{"formula": "rhombohedral NaBiO₃", "sg": "R3c", "xc": "r2SCAN meta-GGA", "density [g/cm³]": 7.06, "energy above competing phases [meV/atom]": 44, "cohesive energy [eV/atom]": 3.59, "experimental value": "NaBiO3 (R-3): density = 6.5 g/cm³ (given as relative density)"}
{"formula": "MoS3Cl", "sg": "C2", "xc": "r²SCAN+D4", "density [g/cm³]": 3.67, "energy above competing phases [meV/atom]": 172}
{"formula": "Tm5Pd2Tl", "sg": "Cmcm", "xc": "r2SCAN meta-GGA", "density [g/cm³]": 10.68, "energy above competing phases [meV/atom]": 76, "states at Fermi level [per eV per atom]": 0.99}
{"formula": "orthorhombic Re₄Al₃Si₅", "sg": "Pmm2", "xc": "r2SCAN meta-GGA", "density [g/cm³]": 10.06, "energy above competing phases [meV/atom]": 74, "cohesive energy [eV/atom]": 5.72, "states at Fermi level [per eV per atom]": 0.20}
{"formula": "orthorhombic ZnBeS₂", "sg": "Pmc2₁", "case": "spin polarization neglected", "xc": "r²SCAN+rVV10", "density [g/cm³]": 3.42, "cohesive energy [eV/atom]": 3.99}
{"formula": "tetragonal SrAu₂O₂", "sg": "I4₁/amd", "xc": "r2SCAN meta-GGA", "density [g/cm³]": 9.73, "energy above competing phases [meV/atom]": 158, "cohesive energy [eV/atom]": 4.10}
{"formula": "orthorhombic Ca(OH)₂", "sg": "Pnma", "xc": "r²SCAN+rVV10", "density [g/cm³]": 2.54, "cohesive energy [eV/atom]": 4.56, "experimental value": "Ca(OH)2 (P-3m1): cohesive energy = 2097.9 kJ/mol, or 4.3487 eV per atom (298 K, standard enthalpy of atomisation); Ca(OH)2 (hexagonal, P-3m1): density = 2.2 g/cm³ (approximate)"}
{"formula": "trigonal LiBaPt₂Al₂", "sg": "P-3m1", "xc": "r²SCAN+rVV10", "density [g/cm³]": 7.93, "energy above competing phases [meV/atom]": 9, "cohesive energy [eV/atom]": 4.81, "states at Fermi level [per eV per atom]": 0.36}